DFT results

baddeleyite-type HfO2, Mo_{i}, net spin 0 μB at charge 0 and 1 μB at charge -1, in a metastable form at charge 0 by DD-r2SCAN (remark: a lower electronic state was found; such values missed their lab check) => classical (Franck-Condon) emission energy for radiative electron capture at charge 0 0.05 eV, Franck-Condon photoionization energy for electron release from charge -1 2.39 eV
GaN, Rh_{Ga}, net spin 0 μB at charge +2 and 1 μB at charge +1 by DD-r2SCAN (remark: such values missed their lab check) => classical (Franck-Condon) emission energy for radiative electron capture at charge +2 2.01 eV, Franck-Condon photoionization energy for electron release from charge +1 3.25 eV, vertical optical emission energy, defect to valence band, charge +1 before capture 0.44 eV, vertical optical ionization energy, hole to the valence band, initial charge state +2 1.68 eV
β-Ga2O3, v_{O}-v_{O} associate, on the O site with 3 Ga neighbours at a mean 1.87 Å and the O site with 3 Ga neighbours at a mean 1.87 Å, net spin 1 μB at charge +1 and 0 μB at charge 0, in a metastable form at charge +1 by DFT-HSE06 (remark: one charge is never the lowest (negative U); the host also self-traps holes; such energies were too low in their lab check) => vertical optical emission energy, defect to valence band, charge 0 before capture 0.76 eV, vertical optical ionization energy, hole to the valence band, initial charge state +1 3.33 eV
Si, Se_{Si}-O_{i} associate, net spin 0 μB at charge +2 and 1 μB at charge +1 by DFT-HSE06 (remark: such energies were too low in their lab check) => classical (Franck-Condon) emission energy for radiative electron capture at charge +2 0.50 eV, Franck-Condon photoionization energy for electron release from charge +1 0.59 eV, vertical optical emission energy, defect to valence band, charge +1 before capture 0.55 eV, vertical optical ionization energy, hole to the valence band, initial charge state +2 0.64 eV
β-Si3N4 (space group P63/m), Nb_{Si}, net spin 1 μB at charge 0 and 2 μB at charge -1 by DFT-r2SCAN (remark: such energies were too low in their lab check) => classical (Franck-Condon) emission energy for radiative electron capture at charge 0 0.86 eV, Franck-Condon photoionization energy for electron release from charge -1 2.44 eV, vertical optical emission energy, defect to valence band, charge -1 before capture 2.55 eV, vertical optical ionization energy, hole to the valence band, initial charge state 0 4.12 eV
HfZrO4 (space group Pc), Mn on Hf's site, net spin 3 μB at charge 0 and 4 μB at charge -1 by DFT-HSE06 (remark: the host also self-traps holes; such energies were too low in their lab check) => vertical optical emission energy, defect to valence band, charge -1 before capture 0.51 eV, vertical optical ionization energy, hole to the valence band, initial charge state 0 3.39 eV
diamond-cubic Ge (space group Fd-3m), Au on Ge's site, net spin 1 μB at charge 0 and 0 μB at charge -1 by HISS (remark: the spin is unsure; such values missed their lab check) => classical (Franck-Condon) emission energy for radiative electron capture at charge 0 0.65 eV, Franck-Condon photoionization energy for electron release from charge -1 0.84 eV, vertical optical emission energy, defect to valence band, charge -1 before capture 0.23 eV, vertical optical ionization energy, hole to the valence band, initial charge state 0 0.41 eV
diamond (C), v_{C}, net spin 1 μB at charge +1 and 0 μB at charge 0 by HISS (remark: the spin is unsure; may be a broken-symmetry spin state; such values missed their lab check) => classical (Franck-Condon) emission energy for radiative electron capture at charge +1 5.19 eV, Franck-Condon photoionization energy for electron release from charge 0 5.42 eV, vertical optical emission energy, defect to valence band, charge 0 before capture 0.60 eV, vertical optical ionization energy, hole to the valence band, initial charge state +1 0.83 eV
zinc-blende Si0.5Ge0.5 (space group F-43m), Re_{Si}, an ordered alloy, net spin 2 μB at charge +1 and 1 μB at charge 0 by HISS (remark: such values missed their lab check) => classical (Franck-Condon) emission energy for radiative electron capture at charge +1 1.07 eV, Franck-Condon photoionization energy for electron release from charge 0 1.19 eV, vertical optical emission energy, defect to valence band, charge 0 before capture 0.16 eV, vertical optical ionization energy, hole to the valence band, initial charge state +1 0.28 eV
hexagonal La2O3 (space group P-3m1), v_{O}, on the O site with 6 La neighbours at a mean 2.73 Å, net spin 1 μB at charge +1 and 0 μB at charge 0 by DD-r2SCAN (remark: such values missed their lab check) => classical (Franck-Condon) emission energy for radiative electron capture at charge +1 0.72 eV, Franck-Condon photoionization energy for electron release from charge 0 2.04 eV
alpha-quartz SiO2 (space group P3221), N_{i}, net spin 0 μB at charge +1 and 1 μB at charge 0 by DD-r2SCAN (remark: a lower electronic state was found; such values missed their lab check) => classical (Franck-Condon) emission energy for radiative electron capture at charge +1 5.05 eV, Franck-Condon photoionization energy for electron release from charge 0 8.60 eV, vertical optical emission energy, defect to valence band, charge 0 before capture 1.98 eV, vertical optical ionization energy, hole to the valence band, initial charge state +1 5.53 eV
4H-SiC, Rh_{Si}, on the hexagonal site of Si, net spin 1 μB at charge 0 and 2 μB at charge -1 by DFT-r2SCAN (remark: such energies were too low in their lab check) => classical (Franck-Condon) emission energy for radiative electron capture at charge 0 0.49 eV, Franck-Condon photoionization energy for electron release from charge -1 1.06 eV, vertical optical emission energy, defect to valence band, charge -1 before capture 1.55 eV, vertical optical ionization energy, hole to the valence band, initial charge state 0 2.12 eV